First-principles data

* Sr₃InSbO₇ (I4mm, #107): HSE06 with spin-orbit coupling spin splitting at the conduction edge in HSE06 0.000 meV, band gap with spin-orbit coupling in HSE06 1.97 eV, spin splitting at the valence edge in HSE06 0.000 meV, Rashba coefficient of the valence edge in HSE06 0.02 eV Å, Rashba coefficient of the conduction edge in HSE06 0.0319 eV Å, excess of the least direct gap over the band gap with spin-orbit coupling in HSE06 1.47 eV
* P₄O₆ (P2₁/m, #11): HSE06 with spin-orbit coupling spin splitting at the conduction edge in HSE06 0.000 meV, band gap with spin-orbit coupling in HSE06 4.82 eV, spin splitting at the valence edge in HSE06 0.000 meV, linear coefficient of the valence edge's spin splitting in HSE06 0.00 eV Å, linear coefficient of the conduction edge's spin splitting in HSE06 0.00 eV Å, excess of the least direct gap over the band gap with spin-orbit coupling in HSE06 0.06 eV
* CdGa₄Sb₄Se (Imm2, #44): HSE06 with spin-orbit coupling spin splitting at the conduction edge in HSE06 10 meV, linear coefficient of the conduction edge's spin splitting in HSE06 1.14 eV Å, share of Rashba's pattern in the conduction edge's spins in HSE06 87 %, share of the conduction edge's spins on one axis in HSE06 83 %, overall share of the conduction edge's spins on one axis in HSE06 83 %, valley splitting of the valence edge in HSE06 0.000 meV
* BiScS3 (R3c): HSE06 with spin-orbit coupling spin splitting at the conduction edge in HSE06 426 meV, band gap with spin-orbit coupling in HSE06 1.61 eV, spin splitting at the valence edge in HSE06 41 meV, linear coefficient of the conduction edge's spin splitting in HSE06 1.46 eV Å, excess of the least direct gap over the band gap with spin-orbit coupling in HSE06 0.02 eV, valley splitting of the valence edge in HSE06 41 meV